α-cristobalite SiO2(101) with a single-silanol density of 4.9 nm⁻², band of the Si-O stretch of OH bonded to Si (mixed with the motion of the slab's own bonds; 4 modes per cell) at the reacting site after the step B-O-H* + HfCl4 → B-O-HfCl3* + HCl (earlier: BCl3 binds at O-H and loses Cl as HCl, then H2O replaces the grafted group's Cl with OH, releasing HCl (twice)), slab model with a cell area of 1.6 nm² | rev-vdW-DF2 (remark: such values missed their lab check in r2SCAN+rVV10; the product may have lower forms) | intensity-weighted mean harmonic frequency 935 cm-1